Calculated properties

HSE06 gives TiAu2(101) (space group I4/mmm) (slab thickness = 6.3 Å) a density of states within about 0.2 eV of the Fermi energy of 0.479 states/eV per atom, a spin polarization near EF of 22.12 % and a largest atomic spin magnetic moment of 1.017 μ_B.
r²SCAN+SOC gives BaRh2Zn(11-20) (space group R-3m) (slab thickness = 6.6 Å) a density of states within about 0.2 eV of the Fermi energy of 0.850 states/eV per atom.
HSE06 gives Ta5W4Al (space group P4/mmm) a density of states within about 0.2 eV of the Fermi energy of 0.426 states/eV per atom.
PBEsol gives Ca3Ni2Ga4(010) (space group C2/m) (slab thickness = 8.6 Å) a density of states within about 0.2 eV of the Fermi energy of 0.570 states/eV per atom.
r2SCAN predicts that HfPt2Cu (space group I4/mmm) has a density of states within about 0.2 eV of the Fermi energy of 0.346 states/eV per atom and a mean magnitude of the group velocity on the Fermi surface of 6.162 10⁵ m/s.
SOGGA gives the (11-20) surface of AuInSb (space group P3m1) (10.1 Å film) a density of states within about 0.2 eV of the Fermi energy of 0.516 states/eV per atom.
PBEsol predicts that the (001) surface of Ti3Zn2O (space group P4132) (10.1 Å film) has a density of states within about 0.2 eV of the Fermi energy of 0.892 states/eV per atom.
PBEsol gives Co2Ge3(010) (space group C2/c) (slab thickness = 7.4 Å) a density of states within about 0.2 eV of the Fermi energy of 0.444 states/eV per atom.
PBEsol predicts that AlSn4(001) (space group Ccce) (slab thickness = 13.2 Å) (remark: doubtful) has a density of states within about 0.2 eV of the Fermi energy of 0.488 states/eV per atom.
PBEsol gives Sc2Zr3N4(10-10) (space group P-3m1) (slab thickness = 11.1 Å) a density of states within about 0.2 eV of the Fermi energy of 0.553 states/eV per atom.
TASK predicts that the (110) surface of Y5PdTe4 (space group I4/m) (13.4 Å film) has a density of states within about 0.2 eV of the Fermi energy of 0.580 states/eV per atom.
HSE06 predicts that the (101) surface of MgMo4Ir5 (space group P4/mmm) (11.0 Å film) has a density of states within about 0.2 eV of the Fermi energy of 0.564 states/eV per atom.
PBEsol gives CoNi4Al5(110) (space group C2/m) (slab thickness = 7.6 Å) a density of states within about 0.2 eV of the Fermi energy of 0.507 states/eV per atom.
PBEsol predicts that a thin (110)-oriented layer of Pt3Cu (approximately 10 Å thick, {100} in cubic notation, with titanium replacing the outermost platinum) has a density of states within about 0.2 eV of the Fermi energy of 0.927 states/eV per atom, a spin polarization near EF of 14.91 % and a largest atomic spin magnetic moment of 1.112 μ_B.
HSE12s gives V2Ru (space group P-3m1) a density of states within about 0.2 eV of the Fermi energy of 0.561 states/eV per atom and a mean magnitude of the group velocity on the Fermi surface of 5.051 10⁵ m/s.
LDA predicts that TaTi4C5 (space group I4/m) has a density of states within about 0.2 eV of the Fermi energy of 0.230 states/eV per atom.
PBEsol predicts that CrMo3C2N2(11-20) (space group P3m1) (slab thickness = 7.0 Å) has a density of states within about 0.2 eV of the Fermi energy of 0.595 states/eV per atom, a spin polarization near EF of -0.61 % and a largest atomic spin magnetic moment of 0.950 μ_B.
r2SCAN predicts that Ca4Sb2N(100) (space group I4/mmm) (slab thickness = 11.8 Å) has a density of states within about 0.2 eV of the Fermi energy of 0.564 states/eV per atom.
PBEsol gives Ir4CoAl5 (space group P4/mmm) a density of states within about 0.2 eV of the Fermi energy of 0.229 states/eV per atom, a spin polarization near EF of 2.98 % and a largest atomic spin magnetic moment of 0.366 μ_B.
HSE06 gives MgZr4Rh5 (space group P4/mmm) a density of states within about 0.2 eV of the Fermi energy of 0.596 states/eV per atom.
optB86b-vdW gives YTaAl(100) (space group P4/nmm) (slab thickness = 4.1 Å) a density of states within about 0.2 eV of the Fermi energy of 1.062 states/eV per atom.
vdW-DF3-opt1 gives V4WRu (space group P4/mmm) a density of states within about 0.2 eV of the Fermi energy of 0.581 states/eV per atom.
r2SCAN gives Ru2CoNi (space group R-3m) (remark: doubtful) a density of states within about 0.2 eV of the Fermi energy of 1.031 states/eV per atom, a mean magnitude of the group velocity on the Fermi surface of 3.949 10⁵ m/s, a spin polarization near EF of 0.67 % and a largest atomic spin magnetic moment of 1.925 μ_B.
HSEsol predicts that Fe5Co3PtNi(110) (space group P4mm) (slab thickness = 3.8 Å) has a density of states within about 0.2 eV of the Fermi energy of 0.236 states/eV per atom, a spin polarization near EF of -10.13 % and a largest atomic spin magnetic moment of 3.496 μ_B.